DFT results

1. MoAs2 (C2/m), (20-1) surface, ending in As over As and Mo: DFT-r2SCAN work function 5.07 eV
2. orthorhombic NbFeGe (No. 38), (120) slab, terminated by a half layer of Fe, with Nb beneath: DFT-r2SCAN work function 3.75 eV